Simulation summary

r2SCAN meta-GGA gives EuB$_2$H$_6$ [C2/m, monoclinic] an energy separation between the spin-up and spin-down valence band maxima of 2.78 eV and a spin splitting between the conduction band edges of 0.60 eV.

r2SCAN+U gives orthorhombic CuTa2O6 [Pmmm] an energy separation between the spin-up and spin-down valence band maxima of 0.20 eV and a spin splitting between the conduction band edges of 0.05 eV.

r2SCAN+U predicts that Mn3(P2O7)2 [P1] has an energy separation between the spin-up and spin-down valence band maxima of 1.31 eV and a spin splitting between the conduction band edges of 2.48 eV.

r2SCAN+U predicts that FeAgF$_5$ [C2/c, monoclinic] has an energy separation between the spin-up and spin-down valence band maxima of 0.19 eV and a spin splitting between the conduction band edges of 1.90 eV.

r2SCAN+U gives PuPb$_2$NaBr$_8$ [P$\bar{1}$, triclinic] an energy separation between the spin-up and spin-down valence band maxima of 0.31 eV and a spin splitting between the conduction band edges of 1.37 eV.

r2SCAN+U gives CsK2NpCl6 [P21/c] an energy separation between the spin-up and spin-down valence band maxima of 2.35 eV and a spin splitting between the conduction band edges of 0.64 eV.

r2SCAN+rVV10 gives Gd$_2$BaSe$_4$ [Pnma, orthorhombic] an energy separation between the spin-up and spin-down valence band maxima of 0.03 eV and a spin splitting between the conduction band edges of 0.09 eV.

r2SCAN+rVV10 gives SnUTe$_4$ [Cmc2$_1$, orthorhombic] an energy separation between the spin-up and spin-down valence band maxima of 0.03 eV and a spin splitting between the conduction band edges of 0.64 eV.

r2SCAN meta-GGA gives Yb$_3$B$_5$O$_{12}$ [Pmna, orthorhombic] an energy separation between the spin-up and spin-down valence band maxima of 0.27 eV and a spin splitting between the conduction band edges of 5.14 eV.

r2SCAN+U predicts that Cu$_3$B$_2$P$_3$O$_{15}$H$_3$ [Cc, monoclinic] has an energy separation between the spin-up and spin-down valence band maxima of 0.11 eV and a spin splitting between the conduction band edges of 0.16 eV.

r2SCAN+U predicts that VCaP$_4$O$_{12}$ [C2/c, monoclinic] has an energy separation between the spin-up and spin-down valence band maxima of 3.57 eV and a spin splitting between the conduction band edges of 0.11 eV.

r2SCAN+U predicts that V$_4$O$_3$F$_9$ [P1, triclinic] has an energy separation between the spin-up and spin-down valence band maxima of 2.48 eV and a spin splitting between the conduction band edges of 0.79 eV.

r2SCAN meta-GGA gives CaCu3Sn4O12 [Im-3] an energy separation between the spin-up and spin-down valence band maxima of 0.50 eV and a spin splitting between the conduction band edges of 0.03 eV.

r2SCAN meta-GGA gives Al$_3$EuCaO$_7$ [P2$_1$, monoclinic] an energy separation between the spin-up and spin-down valence band maxima of 0.31 eV and a spin splitting between the conduction band edges of 3.91 eV.

r2SCAN+U gives MnCrTi3(PO4)6 [P1] an energy separation between the spin-up and spin-down valence band maxima of 0.16 eV and a spin splitting between the conduction band edges of 2.00 eV.

r2SCAN meta-GGA predicts that RuRb$_3$F$_6$ [P$\bar{1}$, triclinic] has an energy separation between the spin-up and spin-down valence band maxima of 0.38 eV and a spin splitting between the conduction band edges of 1.54 eV.